Computed values

Calculations on AgAlGeTe4 in I-4 (at 600 K) with r2SCAN+rVV10 yield a median mean free path of heat carriers of 31 nm, a median heat-carrier speed of 1.7 km/s and a median phonon lifetime (heat-carrying modes) of 17 ps.
Calculations on Al₂CaSe₂S₂ in No. 66 (at 600 K) with r2SCAN meta-GGA yield a median mean free path of heat carriers of 4.2 nm, a median heat-carrier speed of 2.5 km/s and a median phonon lifetime (heat-carrying modes) of 1.7 ps.
With r2SCAN+rVV10, we obtain for AgMgGaTe3 in Cm (at 300 K) a median mean free path of heat carriers of 48 nm, a median heat-carrier speed of 1.7 km/s and a median phonon lifetime (heat-carrying modes) of 28 ps.
With r2SCAN meta-GGA, we obtain for SnTb₂S₅ in No. 55 (at 600 K) a median mean free path of heat carriers of 13 nm, a median heat-carrier speed of 2.4 km/s and a median phonon lifetime (heat-carrying modes) of 5.4 ps.
With r2SCAN meta-GGA, we obtain for SrZn2Ti2O7 in Imm2 (at 600 K) a median mean free path of heat carriers of 11 nm, a median heat-carrier speed of 3.5 km/s and a median phonon lifetime (heat-carrying modes) of 3.5 ps.
With r2SCAN+U, we obtain for Na3Mn2SbO6 in C2/m (at 300 K) a median mean free path of heat carriers of 32 nm, a median heat-carrier speed of 3.5 km/s and a median phonon lifetime (heat-carrying modes) of 8.9 ps.
Calculations on MnP₂O₈ in No. 15 (at 600 K) with r2SCAN+U yield a median mean free path of heat carriers of 13 nm, a median heat-carrier speed of 3.5 km/s and a median phonon lifetime (heat-carrying modes) of 3.3 ps.
Calculations on MoSeS (molybdenum sulfoselenide) in No. 187 (at 600 K) with r2SCAN+rVV10 yield a median mean free path of heat carriers of 67 nm, a median heat-carrier speed of 3.3 km/s and a median phonon lifetime (heat-carrying modes) of 15 ps.
With r2SCAN+rVV10, we obtain for ZrCu₄Te₄ in No. 121 (at 600 K) a median mean free path of heat carriers of 30 nm, a median heat-carrier speed of 1.9 km/s and a median phonon lifetime (heat-carrying modes) of 13 ps.
Calculations on TiSi2O6 in C2/c (at 300 K) with r2SCAN meta-GGA yield a median mean free path of heat carriers of 32 nm, a median heat-carrier speed of 3.9 km/s and a median phonon lifetime (heat-carrying modes) of 8.1 ps.
Calculations on PtNa₂O₂ in No. 71 (at 300 K) with r2SCAN meta-GGA yield a median mean free path of heat carriers of 49 nm, a median heat-carrier speed of 3.2 km/s and a median phonon lifetime (heat-carrying modes) of 15 ps.
Calculations on Ca3YRhO6 in R-3c (at 300 K) with r2SCAN meta-GGA yield a median mean free path of heat carriers of 12 nm, a median heat-carrier speed of 3.3 km/s and a median phonon lifetime (heat-carrying modes) of 3.4 ps.
Calculations on Y₂Ti₂O₅S₂ (yttrium titanium oxysulfide) in No. 139 (at 300 K) with r2SCAN meta-GGA yield a median mean free path of heat carriers of 27 nm, a median heat-carrier speed of 3.5 km/s and a median phonon lifetime (heat-carrying modes) of 6.8 ps.
With r2SCAN+rVV10, we obtain for CdIn2SnAs4 in I-42m (at 300 K) a median mean free path of heat carriers of 300 nm, a median heat-carrier speed of 2.1 km/s and a median phonon lifetime (heat-carrying modes) of 140 ps.
With r2SCAN meta-GGA, we obtain for CdK₆O₄ in No. 186 (at 300 K) a median mean free path of heat carriers of 24 nm, a median heat-carrier speed of 2.1 km/s and a median phonon lifetime (heat-carrying modes) of 8.9 ps.
Calculations on Ba₂YbB₂O₆Cl in No. 11 (at 300 K) with r2SCAN meta-GGA yield a median mean free path of heat carriers of 21 nm, a median heat-carrier speed of 2.1 km/s and a median phonon lifetime (heat-carrying modes) of 7.5 ps.